First-principles data

| Formula | Symmetry | Case | Functional | Remark | Result |
|---|---|---|---|---|---|
| 3C-carborundum | - | Co substituting for C, q = +2, S = 1/2, Co displaced into an interstitial-vacancy-like configuration, defect density 1e20 cm⁻³, without electron-phonon scattering | PBEsol (partly with r2SCAN force constants) + T-matrix and Boltzmann transport | the same calculation in r2SCAN missed its lab check on dopants that give free carriers; the defect's scattering is probably a little low; leaves out scattering by the defect's spin or reorientation; from a small supercell, whose images affect the defect strongly; the force constants are rough; sensitive to a small gap between the defect's levels | mean phonon-defect scattering rate τ⁻¹ at a frequency of 2 THz 1.3 ns⁻¹; mean phonon-defect scattering rate τ⁻¹ at a frequency of 3 THz 22 ns⁻¹; mean phonon-defect scattering rate τ⁻¹ at a frequency of 4 THz 180 ns⁻¹; mean phonon-defect scattering rate τ⁻¹ at a frequency of 6 THz 200 ns⁻¹; mean phonon-defect scattering rate τ⁻¹ at a frequency of 8 THz 190 ns⁻¹; mean phonon-defect scattering rate τ⁻¹ at a frequency of 12 THz 180 ns⁻¹ |
| rhombohedral IGZO | #160 | Ca substituting for In, ordered host, 1×10²⁰ defects per cm³ in charge state -1, excluding free-carrier scattering | PBEsol (partly with r2SCAN force constants) + T-matrix and Boltzmann transport | the same calculation in r2SCAN missed its lab check on dopants that give free carriers; the defect's scattering is probably a little low; the real, disordered material conducts heat much less well | mean phonon-defect scattering rate τ⁻¹ at a frequency of 3 THz 26 ns⁻¹ |
| beta-gallium sesquioxide | #12 | C substituting for O, 3-coordinated O site (2 tetrahedral Ga neighbours), q = -1, spin-polarized with 1 unpaired electron, phonon–free-carrier scattering excluded, N_defect = 1×10²⁰ cm⁻³ | PBEsol (partly with r2SCAN force constants) + T-matrix and Boltzmann transport | the same calculation in r2SCAN missed its lab check on dopants that give free carriers; the defect's scattering is probably a little low; leaves out scattering by the defect's spin or reorientation | mean phonon-defect scattering rate τ⁻¹ at a frequency of 1.5 THz 0.47 ns⁻¹; mean phonon-defect scattering rate τ⁻¹ at a frequency of 2 THz 2.1 ns⁻¹; mean phonon-defect scattering rate τ⁻¹ at a frequency of 3 THz 16 ns⁻¹; mean phonon-defect scattering rate τ⁻¹ at a frequency of 4 THz 38 ns⁻¹; mean phonon-defect scattering rate τ⁻¹ at a frequency of 6 THz 36 ns⁻¹ |
| zinc monoxide | - | Co substituting for Zn, 1 × 10^20 defects per cm^3, each with charge +1 and 4 unpaired electrons, no phonon scattering by free carriers | HSE06 (partly with r2SCAN force constants) + T-matrix and Boltzmann transport | the same calculation in r2SCAN missed its lab check on dopants that give free carriers; the defect's scattering is probably a little low; leaves out scattering by the defect's spin or reorientation; the change in the bonds probably reaches beyond the atoms calculated | mean phonon-defect scattering rate τ⁻¹ at a frequency of 1.5 THz 0.40 ns⁻¹; mean phonon-defect scattering rate τ⁻¹ at a frequency of 2 THz 1.2 ns⁻¹; mean phonon-defect scattering rate τ⁻¹ at a frequency of 3 THz 17 ns⁻¹; mean phonon-defect scattering rate τ⁻¹ at a frequency of 4 THz 20 ns⁻¹ |